DFT results

Within LAK on r2SCAN geometries, an O atom (bonded to 2 In and 2 Zn; 3.57 Å from the defect) at an O vacancy (charge 0; the missing O was bonded to 1 In, 1 Ga and 1 Zn; nearest metals Zn at 1.7 Å, In at 1.7 Å, Ga at 2.8 Å, In at 3.1 Å and Ga at 3.3 Å) in low-density a-InGaZnO₄ (ρ = 5.24 g/cm³) (remark: such values missed their lab check; a learned potential made the glass) is found to have a ¹⁷O quadrupolar coupling constant C_Q of 3.05 MHz.